1. Pt(PF3)4/Pt(111) adsorption system: rev-vdW-DF2 change in zero-point energy upon adsorption 0.01 eV, net QTAIM charge on the adsorbate -0.06 e, adsorption-induced work function change at a coverage of one adsorbate per 1.69 nm² -0.17 eV, harmonic ν_max of the adsorbate 889 cm^-1
2. CH2CHCHCO adsorbate on the Al/Ru-terminated RuAl(110) facet: rev-vdW-DF2 change in zero-point energy upon adsorption 0.02 eV, net QTAIM charge on the adsorbate -1.26 e, adsorption-induced work function change at a coverage of one adsorbate per 1.01 nm² -0.31 eV, harmonic ν_max of the adsorbate 3033 cm^-1
3. SiI4/HfSi(210) (Si termination, lattice parameters b < c < a): rev-vdW-DF2 (remark: an adsorbate has partly split; a pose with a barely broken bond is lower; some starts fell apart, so it may be short-lived) change in zero-point energy upon adsorption -0.02 eV, net QTAIM charge on the adsorbate -1.36 e, adsorption-induced work function change at a coverage of one adsorbate per 1.07 nm² 0.22 eV, harmonic ν_max of the adsorbate 249 cm^-1
4. CF2C(OH)CHC(CF3)OH adsorbed on the Al/Cu-terminated (001) surface of η2-CuAl, indexed with b < c < a: rev-vdW-DF2 change in zero-point energy upon adsorption -0.05 eV, net QTAIM charge on the adsorbate -1.71 e, adsorption-induced work function change at a coverage of one adsorbate per 1.48 nm² 0.68 eV, harmonic ν_max of the adsorbate 3360 cm^-1
5. Sc(Me-amd)Cp2 adsorbed on Sc/Si-terminated ScSi(010) (axes c < a < b), Me-amd: N,N'-dimethylacetamidinate: rev-vdW-DF2 (remark: an adsorbate's ring lies on the surface, and has nearly left its metal; some starts fell apart, so it may be short-lived) change in zero-point energy upon adsorption -0.01 eV, net QTAIM charge on the adsorbate -1.27 e, adsorption-induced work function change at a coverage of one adsorbate per 1.6 nm² -0.11 eV, harmonic ν_max of the adsorbate 3213 cm^-1